DFT results

1. bare W(110), reaction [C2H3N3]* + Mo(CO)6 → [C2H3N3]Mo(CO)5* + CO at a full inhibitor layer of 1,2,4-triazole (bound by triazole → C2H3N3*; 2.7 per nm²), 1.48 nm² cell: optB88-vdW//r2SCAN+rVV10 (remark: not checked against measurements) ΔEr for forming the adsorbed products from the non-interacting reactants -1.75 eV, overall reaction energy, separated reactants to separated products -0.17 eV
2. dissociation of adsorbed CH3NCH into adsorbed CH3NC and H on Mo(321): optB88-vdW//rev-vdW-DF2 (remark: not checked against measurements) reaction energy for separately adsorbed reactants and products -0.44 eV
3. dissociation of adsorbed Ir(CH2CHCH2)(CO)3 into adsorbed Ir(CH2CCH2)(CO)3 and H on Ir(211): r2SCAN+rVV10//rev-vdW-DF2 (remark: this method puts whole depositions too far uphill) reaction energy for separately adsorbed reactants and products -1.20 eV
4. reaction Al(iPr-amd)(CH3)* → Al(CH3)* + iPr-amd* on Cu(111), iPr-amd: N,N'-diisopropylacetamidinate: r2SCAN+rVV10//rev-vdW-DF2 (remark: this method puts whole depositions too far uphill) reaction energy for separately adsorbed reactants and products 0.95 eV
5. otherwise H-covered Si(001)-2×1, reaction AsH2* + H* → AsH* + H2(g) (elimination from an adsorbed fragment; the group's H leaves with the other site's H) at neighbouring atoms of two dimers in one row (Ge-AsH2 and Ge-H), 2.36 nm² cell: ωB97M-V//r2SCAN+rVV10 (remark: not checked against measurements) ΔE_rxn (separated products) 1.20 eV
6. reaction CoCp(CO)* → Co(Cp)* + CO* on Si-terminated CoSi2(111): RPBE//rev-vdW-DF2 (remark: this method puts whole depositions too far uphill) reaction energy for separately adsorbed reactants and products -1.17 eV
7. step in which adsorbed CHCHCHCHCH and adsorbed O react to give adsorbed CHCHCHCHC and adsorbed OH on Ru(10-11): rev-vdW-DF2 (remark: not checked against measurements) reaction energy for separately adsorbed reactants and products -0.10 eV
8. Cl-passivated Si(100)-2×1 with each dimer atom bonded to one Cl, reaction SiCl4 → SiCl3* + Cl* (opening one of the surface's Si-Si bonds), A = 1.18 nm² per cell: rev-vdW-DF2//r2SCAN+rVV10 (remark: not checked against measurements) energy of the adsorbed products relative to the separated reactants, with surface annealing 1.77 eV
9. reaction SiCl* + H* → HCl* + Si* on Si-terminated C49-TiSi2(021) (axes a < c < b): optB88-vdW//rev-vdW-DF2 (remark: not checked against measurements) reaction energy for separately adsorbed reactants and products 1.40 eV
10. reaction AlCpI* → Al(Cp)* + I* on Al/Co-terminated CoAl(110): RPBE//rev-vdW-DF2 (remark: this method puts whole depositions too far uphill) reaction energy for separately adsorbed reactants and products -0.81 eV
11. reaction Ru(acac)2(CO)* → Ru(acac)(CO)* + acac* on Al-terminated RuAl(100), acac: acetylacetonate: optB88-vdW//rev-vdW-DF2 (remark: this method puts whole depositions too far uphill) reaction energy for separately adsorbed reactants and products -0.17 eV
12. pristine TiN(100), reaction [C4H3S]* + MoO2Cl2 → Cl* + [C4H3S]MoO2Cl* at a full inhibitor layer of thiophene (bound by thiophene → C4H3S* + ½ H2; 3.9 per nm²), A = 1.78 nm² per cell: r2SCAN+rVV10 (remark: not checked against measurements; its electronic state is in doubt; other bonds change too) ΔEr for forming the adsorbed products from the non-interacting reactants -2.37 eV